According to rev-vdW-DF2, a neutral Te vacancy defect (VTe) in Hf4S2Se5Te (Pm, No. 6) (48-atom host supercell) (remark: doubtful) has a total magnetization of the cell of 0.092 μB. At the r2SCAN+D3(BJ) level, a neutral S vacancy defect (VS) (site 2 of 3) in Hf3S3Se7Sn2 (P3m1, No. 156) (45-atom host supercell) (remark: doubtful: the moment doesn't fit the electron count, so bands are partly filled on this k-mesh) shows a total magnetization of the cell of 1.381 μB and a highest spin moment of any atom of 0.224 μB. At the DFT-PBEsol level, Si substituting for B in AlBN2 (P3m1) (1 in 9) shows a total magnetization of the cell of 1 μB and a highest spin moment of any atom of 0.112 μB. According to PBEsol+U, substitutional Ge on the vanadium site (Ge_V) in scheelite-type O4VY (I4_1/a, No. 88) (substituted fraction x = 1/4) has a total magnetization of the cell of 1 μB and a highest spin moment of any atom of 0.144 μB. At the rev-vdW-DF2 level, substitutional La on the Zr site (LaZr) (site 2 of 2) in S3SeSnZr (P3m1, No. 156) (substituted fraction x = 1/6) (remark: doubtful) shows a total magnetization of the cell of 0.281 μB and a highest spin moment of any atom of 0.044 μB. At the DFT-PBEsol level, a neutral F vacancy defect (VF) in BiFS (P6_3mc, No. 186) (24-atom host supercell) (remark: doubtful) shows a total magnetization of the cell of 0.089 μB and a highest spin moment of any atom of 0.021 μB. At the DFT-PBEsol level, substitutional N on the O site (NO) in cesium rubidium iridium oxide CsRb2IrO4 (I-4m2, No. 119) (substituted fraction x = 1/16) shows a total magnetization of the cell of 5 μB and a highest spin moment of any atom of 0.741 μB. At the DFT (LDA) level, substitutional Zr on the Ag site (ZrAg) in silver aluminum sulfide AgAlS2 (P3m1, No. 156) (substituted fraction x = 1/9) shows a total magnetization of the cell of 0.980 μB and a highest spin moment of any atom of 0.466 μB.